First-principles data

Au2InSn (space group P4/mmm) by r²SCAN => formation energy -0.01 eV per atom
Cd2GeS6Sn (space group R3) by PET-OMat-S (machine-learned potential) (remark: doubtful: it includes the strain energy of another functional's geometry) => formation energy -0.32 eV per atom
C10H6Br2CuI4N2 (space group P-1) by rVV10 => formation energy -0.09 eV per atom
BiO2PSr5 (space group Cm) by r²SCAN (remark: doubtful: two programs disagree under PBEsol) => formation energy -1.93 eV per atom
Br4CuIn (space group C2/m) by r²SCAN (remark: doubtful: it includes the strain energy of another functional's geometry) => formation energy -0.88 eV per atom
Ge2S3SeSn2 (space group R-3m) by PET-OMAD-S (machine-learned potential) => formation energy -0.35 eV per atom
Mo2STe7W2 (space group P3m1) by vdW-DF3-opt2 (remark: doubtful: it includes the strain energy of another functional's geometry) => formation energy -0.21 eV per atom
Ga2OSc4 (space group I4/mmm) by GGA-PBEsol => formation energy -1.28 eV per atom
Cu7In (space group Fm-3m) by HSE => formation energy 0.00 eV per atom
zinc gallium oxide (ZnGa2O4) (space group Cmcm) by SevenNet-0 (machine-learned potential) => formation energy -1.65 eV per atom
L10 martensite FeGaNi2 by PET-OMat-S (machine-learned potential) => formation energy -0.21 eV per atom
Nb7W6O30 (space group P3) by BLYP => formation energy -2.53 eV per atom
Cl2Ge2O2Zn (space group C2/m) by rev-vdW-DF2 => formation energy -1.27 eV per atom
Mo3PtS4Te4 (space group P2/m) by revTPSS (remark: doubtful: it includes the strain energy of another functional's geometry) => formation energy -0.29 eV per atom
MgWSe4 (space group P2/c) by r²SCAN (remark: doubtful: it includes the strain energy of another functional's geometry) => formation energy -0.54 eV per atom
Br7SrTa (space group P2_1/m) by GGA-PBEsol => formation energy -1.41 eV per atom
Cu2ScTi (space group P4/mmm) by r²SCAN => formation energy -0.16 eV per atom
LaPZn (space group P6_3/mmc) by r²SCAN => formation energy -1.01 eV per atom
triiron tetraselenide (Fe3Se4) (space group Fd-3m) by SevenNet-0 (machine-learned potential) (remark: not the ground state) => formation energy -0.21 eV per atom; vs measured: Fe3Se4 (C2/m): formation enthalpy = -212.2 kJ/mol, or -0.3142 eV/atom
Pb4S7Sn3 (space group R3m) by SevenNet-0 (machine-learned potential) => formation energy -0.48 eV per atom
ZnGeO3 (space group P21/m) by optB88-vdW (remark: doubtful: it includes the strain energy of another functional's geometry) => formation energy -1.60 eV per atom
Mo3Ru4Zn (space group R-3m) by GGA-PBEsol => formation energy 0.13 eV per atom
Ir2NiPt (space group P4/mmm) by GGA-PBEsol => formation energy 0.08 eV per atom
Ni2ScTi (space group P4/mmm) by RPA@PBEsol (remark: doubtful: it includes the strain energy of another functional's geometry) => formation energy -0.41 eV per atom
Cu2InGaS4 (space group I-42m) by PET-OMAD-S (machine-learned potential) => formation energy -0.56 eV per atom
C4Si4SnTi (space group Cm) by r²SCAN => formation energy 0.15 eV per atom
BPtRh2Sc (space group P4/mmm) by r²SCAN => formation energy -0.85 eV per atom
BaSrAu2S2F2 (space group P4mm) by SevenNet-0 (machine-learned potential) => formation energy -1.83 eV per atom
AuNb8 (space group I4/mmm) by SevenNet-0 (machine-learned potential) => formation energy -0.04 eV per atom
CaCrF6 (space group Fm-3m) by r²SCAN => formation energy -3.26 eV per atom
Ge2MnPtSr (space group I-4m2) by GGA-PBEsol => formation energy -0.57 eV per atom
CSTa2 (space group P6_3/mmc) by PET-MAD-S 1.6 (machine-learned potential) => formation energy -0.89 eV per atom